Computed values

crystal & space group & system & theory & remark & result \\
\hline
single N adsorbate per surface cell on the (110) surface of CsCl-type OsAl & - & slab cell with in-plane area A = 102 Å^2 & PBEsol + Boltzmann transport & the same calculation in r2SCAN missed its lab check on pure metals; the bare face reconstructs in this cell & diffuseness 1 - p of electron scattering (share of drift momentum lost, 0 if specular) 0.709; added resistivity times thickness per surface of a thick film (averaged over current directions) 7.70 μΩ cm nm; added resistivity times thickness per surface of a thick film (current along [001]) 3.77 μΩ cm nm; added resistivity times thickness per surface of a thick film (current along [1-10]) 11.66 μΩ cm nm; diffuse-scattering cross-section per defect 13.4 Å²; rise in resistivity times thickness over the clean surface's, scaled to one defect per nm² 1.45 μΩ cm nm \\
free pair of neutral neon and cesium atoms & - & CM-frame energies, classical scattering off the repulsive wall of the lowest electronic state found & scalar-relativistic PBE0 & not checked against measurements & momentum-transfer cross section (at 100 eV) 3.61 Å²; momentum-transfer cross section (at 300 eV) 2.16 Å²; momentum-transfer cross section (at 1000 eV) 1.07 Å² \\
reaction cyclo[CH2CH2CH2CH2CH]* → cyclo[CH2CH2CH2CHCH]* + H* on Si-terminated TiSi(210) (axes b < c < a) & - & - & optB88-vdW//rev-vdW-DF2 & the same calculation in rev-vdW-DF2 missed its lab check & activation barrier from the adsorbed reactant 0.55 eV \\
aqueous cleavage of the Si-O bond of Si(CH3)3-OSi(OH)3 (a cluster model of a silylated oxide or low-k film) by F⁻ with NH4⁺ & - & 3 additional explicit water molecules, 1 M preassociated etchant, associative pathway & PBE0-D3(BJ)/SMD//B3LYP-D4 & this method missed its lab check; the change with temperature is unreliable & log10 of the Eyring rate per bond in s⁻¹ (80 °C, 1 mol/L of preassociated etchant) -2.3 \\
Si-terminated CoSi$_{2}$(111) surface with one Si atom at 4.5 Å depth replaced by In & - & - & rev-vdW-DF2 & this method missed its lab check on pure metals; the thin clean slab is slightly more stable with its upper planes slid & substitution energy (In taken from gaseous InH3 minus 3/2 H2, Si returned to solid Si) -0.15 eV; segregation energy (from the like site 6.1 Å deep, negative if this site is favored) -0.01 eV \\
reaction Co(Me-amd)2(g) + 4/3 AlH(CH3)2(g) → CoAl(s) + 1/3 AlH2(Me-amd)(g) + 5/3 CH3CN(g) + 13/6 C2H4(g) + 5/3 HCN(g) + 25/6 H2(g) & - & Me-amd: N,N'-dimethylacetamidinate & r2SCAN+rVV10//rev-vdW-DF2 & this method missed its lab check, putting depositions too far uphill & electronic reaction energy 4.10 eV; reaction free energy with each gas at 1 bar (200 °C) -1.46 eV; reaction free energy with each gas at 1 bar (300 °C) -2.41 eV; reaction free energy with each gas at 1 bar (400 °C) -3.36 eV \\
Si(111), with one Cl on each top Si atom, after adsorbing 1.7 Cl per nm² & - & 1.15 nm² cell & r2SCAN+rVV10 & a rebuilt layer, which a real surface needn't reach & mean Bader charge before the modification (lifted surface Si bonded to 1 Cl of the added atoms) 0.06 e; mean Bader charge after the modification (lifted surface Si bonded to 1 Cl of the added atoms) 0.90 e; mean length of the intact back bonds to Si before the modification (lifted surface Si bonded to 1 Cl of the added atoms) 2.349 Å; mean length of the intact back bonds to Si after the modification (lifted surface Si bonded to 1 Cl of the added atoms) 2.408 Å \\
InGaZnO$_{4}$ & P2/m, monoclinic & F dopant on an O site next to the F interstitial (F$_\text{O}$–F$_\text{i}$), Ga and Zn ordered in rows, charge +1, spin 1/2, on the O site with 2 Ga and 2 Zn at a mean 1.99 Å, about C1 symmetry, nucleus: Ga with 4 O at 1.81 to 1.86 Å, 1.81 Å from the atom with the most spin & r2SCAN on HSE06 geometries & - & quadrupole coupling eQVzz/h of ⁶⁹Ga 8.84 MHz; net spin on the atom (in its Voronoi cell) -0.008 electrons \\